{"compound": "ordered Ge0.5Si0.5O2", "space_group": "F-43m", "system": "constrained to the HfSiO4 lattice", "method": "GW (G₀W₀@PBE)", "theoretical band gap [eV]": 3.7}
{"compound": "HgZnTe2", "space_group": "P3m1", "system": "-0.75% biaxial strain in the (0001) plane", "method": "DFT (PBE)", "lattice constant a [Å]": 4.491, "lattice constant c [Å]": 7.505, "density [g/cm³]": 6.602, "mean distance to the nearest neighbour [Å]": 2.730, "shortest distance from Te to its first shell of neighbours [Å]": 2.682, "longest distance from Te to its first shell of neighbours [Å]": 2.848}
{"compound": "SnTiTe4", "space_group": "P2/m", "method": "r2SCAN+D3(BJ)-ATM", "remark": "without LO-TO splitting", "top optical phonon [cm-1]": 240}
{"compound": "Ge3SiO8", "space_group": "P2/m", "system": "+2% biaxial strain in the (100) plane", "method": "DFT (r2SCAN)", "longest distance from Si to its first shell of neighbours [Å]": 1.838, "strain normal to the (100) plane [%]": -2.012}
{"compound": "Pb2Si4C3Ge3", "space_group": "P3m1", "system": "external pressure of 1.5 GPa", "method": "rev-vdW-DF2", "change in volume [%]": -2.050}
{"compound": "Cu2NF", "space_group": "P-4m2", "method": "SevenNet-0 (machine-learned potential)", "remark": "without LO-TO splitting", "top optical phonon [cm-1]": 559}
{"compound": "PdPt2IrSi4", "space_group": "Pm", "method": "DFT (PBE)", "theoretical band gap [eV]": 0.0}
{"compound": "rhombohedral BFO", "system": "(0001) plane strained biaxially by +0.75%", "method": "DFT (r2SCAN)", "lattice constant a [Å]": 5.616, "lattice constant c [Å]": 13.77, "density [g/cm³]": 8.287, "mean distance to the nearest neighbour [Å]": 2.018, "shortest distance from Bi to its first shell of neighbours [Å]": 2.281, "longest distance from Bi to its first shell of neighbours [Å]": 2.515, "lab value": "unstrained BiFeO3 (rhombohedral R3c): density 8.33 g/cm³ (powder, X-ray density, XRD Rietveld); unstrained BiFeO3 (rhombohedral, R3c): a = 5.579, c = 13.872 Å (ceramic, traces of Bi2Fe4O9, XRD Rietveld refinement)"}